First-principles data

When rhombohedral aluminum silicide Al₄Si [R-3m] is calculated with r2SCAN, the bulk elastic modulus is 92 GPa.
When beta-manganese(IV) oxide [P4₂/mnm] (gap: own, wavelength: 365, period: 100, width: 30, height: 150) is calculated with r2SCAN+U, with independent particles, the 365 nm refractive index (RI) of the film is 3.03 and the k_film(365 nm) is 2.00.
We ran Boltzmann equation in r2SCAN+U on PbV4O9 [P4/n] (temperature: 300) (remark: without scattering by spins) and found that its r2SCAN+U BTE lattice thermal conductivity κ_lat at 300 K, averaged over x, y and z is 4.13 W m⁻¹ K⁻¹, its lattice thermal conductivity along the least conductive direction at 300 K (r2SCAN+U) is 2.20 W m⁻¹ K⁻¹ and its lattice thermal conductivity anisotropy κ_max/κ_min at 300 K (r2SCAN+U) is 2.3.
We ran r2SCAN on cubic intermetallic NaLaSn [F-43m] and found that its ρ is 4.37 g cm⁻³, its decomposition energy ΔEd (compound minus competing phases) is 137 meV per atom and its cohesive energy per atom is 3.29 eV atom⁻¹.
We ran r2SCAN on Ba5Bi6O18 [P321] and found that its bulk elastic modulus is 114 GPa.
We ran r2SCAN+rVV10 on cubic bismuth rhodium telluride BiRhTe [P2₁3] and found that its magnetic moment is 0.00 μB/atom.
When Tl2PbBi2 [I4mm] is calculated with r2SCAN+rVV10, the transport spin polarisation Pt (negative for minority spin) is 0.00 %, the RMS Fermi velocity vF,rms is 10.23 10⁵ m/s, the minimum plasma frequency over all directions is 5.26 eV, the ρ × λ is 12.3 10⁻¹⁶ Ω m², the best-axis ρλ product is 10.5 10⁻¹⁶ Ω m² and the resistivity × electron MFP, worst axis is 19.1 10⁻¹⁶ Ω m².
We ran r2SCAN on rhombohedral terbium scandium selenide Tb₄Sc₃Se₇ [R-3m] and found that its ρ is 7.01 g cm⁻³, its decomposition energy ΔEd (compound minus competing phases) is 24 meV per atom and its electronic DOS g(EF) is 0.50 per eV per atom.
We ran Meep, on r2SCAN+rVV10 on hexagonal hafnium tin tantalum sulfide HfSn₄Ta₃S₈ [P6₃/mmc] and found that its dense-line contrast of the mask is 95.1 % and its mask's best-focus shift between two pitches is 6.0 nm.
We ran r2SCAN, harmonic on hexagonal intermetallic AcAu₅ [P6/mmm] and found that its min ω_opt(Γ) (r2SCAN, < 0 if imaginary) is 23 1/cm, its r2SCAN wavenumber of the highest optical mode at Γ excluding the non-analytical term is 163 1/cm, its lowest wavenumber of the cell-doubling phonons calculated with r2SCAN (negative if imaginary) is 11 1/cm, its max. imag. phonon freq. (r2SCAN, listed as negative, 0 if none) is 0 1/cm, its phonon cutoff frequency from r2SCAN is 178 1/cm and its phonon DOS centroid (r2SCAN) is 76 1/cm.
We ran HSE06 on orthorhombic GaGe₈As [Imm2] and found that its calculated Eg is 0.74 eV.
We ran HSE06 on monoclinic Ca₂O₂Cl₂ [C2/m] and found that its calculated min. direct gap is 5.76 eV.
We ran PBEsol on orthorhombic AlCr₈Si₃B₈ [Immm] and found that its modulus of rigidity (G) is 171 GPa and its Young's modulus (Y) is 425 GPa.
When rhombohedral Pd₄Mg₄LiGeSb₃ [R3m] is calculated with r2SCAN+rVV10, from the Fermi surface, the average unscreened plasma frequency is 4.84 eV.
When monoclinic scandium titanium nitride Sc₃TiN₃ [Cm] is calculated with PBEsol, the bulk elastic modulus is 173 GPa.
We ran r2SCAN+U on monoclinic FeNbO4 [P2/c] and found that its lowest optical phonon frequency is 136 1/cm.
We ran r2SCAN on orthorhombic NbZrCN [Pnma] and found that its magnetic moment is 0.00 μB/atom.
When tetragonal SnGa₄GeTe₂ [I-42m] (wavelength: 248) is calculated with HSE06 with independent particles, the absorption coefficient α at λ = 248 nm from the HSE06 band structure is 145.14 per μm and the electronic contribution to the relative permittivity from HSE06 bands at the independent-particle level is 12.00.
When ZrBeSi [P63/mmc] (spin-orbit: if heavy) is calculated with r2SCAN, the ρph(300 K) along the best-conducting direction (r2SCAN, SOC-corrected where applicable) is 14.10 micro-ohm cm, the r2SCAN electrical resistivity anisotropy ratio (max/min, including any SOC correction) is 1.06, the electrical resistivity due to phonon scattering at 77 K in the Ziman approximation, using r2SCAN with any correction for spin-orbit interaction is 1.23 micro-ohm cm, the (1/ρ)(dρ/dT) of the phonon-limited resistivity at 300 K in r2SCAN with any SOC correction is 0.437 % per K, the τ_Drude(300 K) is 48.9 fs and the intraband plasma energy at the r2SCAN level is 2.61 eV.
We ran PBEsol on the (0001) face of rhombohedral cesium zinc thallium germanide Cs₆ZnTl₆Ge₆ [R-3] and found that its specific surface energy is 0.18 J/m^2.
We ran a photodiode's simulation (drift-diffusion, with HSE06's gap and AMSET on r2SCAN's bands) on BiCd2BF4 [C2] (wavelength: 580, thickness: 600, diameter: 10, bias: 0.5, gap: HSE06, bands: semilocal) and found that its QE (λ = 580 nm) is 100 %.
When monoclinic CuSiTe₂ [C2/m] is calculated with r2SCAN+rVV10, the modulus of rigidity (G) is 21 GPa and the Young's modulus (Y) is 54 GPa.
When ErCl3 [I4/m] is calculated with r2SCAN+rVV10 (remark: 4f moments left out), the magnetic moment is 0.00 μB/atom.
When tetragonal calcium thorium phosphide CaTh₄P₅ [I4/m] is calculated with r2SCAN, the minimum principal-axis plasma energy ħω_p,min is 3.86 eV, the principal plasma energy ratio ħω_p,mid/ħω_p,max is 0.81, the solar absorption efficiency of a flat surface is 58 %, the visible light transmittance of a film 200 nm thick is 3 %, the plasmonic figure of merit −ε′/ε″ at 555 nm is 0.00 and the 555 nm reflectivity is 29 %.